Computed values

MgZnSn2As4 (space group I-4), In substituting for Sn (site 1 of 2), 1 in 10 by r²SCAN → substitution energy E<sub>sub</sub> 0.3 eV
trigonal silver fulminate (AgNCO) (space group R-3), Sb substituting for C, 1 in 6 by LDA (remark: doubtful: it includes the strain energy of another functional's geometry) → substitution energy E<sub>sub</sub> 0.4 eV